When the band of the antisymmetric Si-Cl stretch of Cl bonded to Si (one mode per cell) at the reacting site after the step Si-H* + Si(nPr)Cl3 → Si-Si(nPr)Cl2* + HCl on 2×1-reconstructed (100) face of silicon with one hydrogen atom chemisorbed on every dimer atom (1.2 nm² supercell) is calculated with DFT (PBEsol) (remark: the product may have lower forms), the mean bond distance of the stretching bonds is 2.075 angstrom.
When vacancy-compensated Bi-doped Pca2₁ Hf₀.₅Zr₀.₅O₂, Bi on 18.8% of cation sites and vacancies on 4.69% of O sites (stress-free, one Hf₁₃Zr₁₃Bi₆O₆₁ SQS, monodomain, 1 = long axis, 3 = polarization direction with fluorite as the nonpolar reference) is calculated with DFT (r2SCAN) (remark: not checked against measurements), the C11 is 300 GPa, the C22 is 283 GPa, the C33 is 317 GPa, the C23 is 124 GPa, the C13 is 97 GPa and the C12 is 133 GPa.
We ran RPBE on rescaled PBEsol geometries on the close-packed steps (A and B in turn) on the (0001) surface of Ru (P63/mmc) (unreconstructed, one layer high, from the vicinal (01-16) surface with terraces 7.0 Å wide, mean of two alternating steps) (remark: the same calculation in r2SCAN+rVV10 missed its lab check) and found that its step energy per repeat unit along the edge is 514 meV and its step energy per unit length is 188.5 meV/Å.
When an O atom (bonded to 2 In and 2 Zn; 2.65 Å from the defect) at an O vacancy holding one H (charge -1; as H on metal; the missing O was bonded to 2 In and 1 Zn; nearest metals In at 1.6 Å, In at 1.8 Å, Zn at 2.3 Å, In at 3.2 Å and In at 3.3 Å) in amorphous In-Zn oxide (In:Zn = 1:1) is calculated with DFT (r2SCAN) (remark: not checked against measurements; a learned potential made the glass; the structure isn't a minimum in HSE06; it may ionize in a larger cell; metals trap two of the electrons, and in HSE06 such forms are almost never as stable as charge +1; without the cell's charged background, about 0.2 eV higher per unit of positive charge; with the core hole its sign may differ), the initial-state O 1s core-level shift (CLS) from the mean O binding energy in the defect-free film is 0.07 eV and the initial-state O 1s core-level binding energy shift relative to the same atom in the defect-free structure is -0.10 eV.